HISS gives tetragonal Ti2MnIr2CuGa2 (P-4m2, #115) a calculated bandgap energy of 0.00 eV.